Computed values

[r2SCAN] tetragonal RuNbO4 (space group No. 109): absorption length at 30.4 nm (TDDFT) = 10.8 nm, absorption length at 58.4 nm (TDDFT) = 7.4 nm, TDDFT reflectance at 30.4 nm = 1.63 %, TDDFT reflectance at 58.4 nm = 9.1 %